## 4H-carborundum in P6_3mc, carbon-site manganese, polytype 4H, Mn relaxed away from the quasi-cubic C position, resembling a vacancy–interstitial pair, defect charge +2, 3 unpaired electrons, phonon scattering by carriers excluded, mean over directions
PBEsol (partly with r2SCAN force constants) + T-matrix and Boltzmann transport results
remark: the same calculation in r2SCAN missed its lab check on dopants that give free carriers; the defect's scattering is probably a little low; leaves out scattering by the defect's spin or reorientation; from a small supercell, whose images affect the defect strongly
critical defect concentration for a 10% drop in κL at room temperature: 1.7e+18 cm^-3
critical defect concentration for a 50% drop in κL at room temperature: 2.7e+19 cm^-3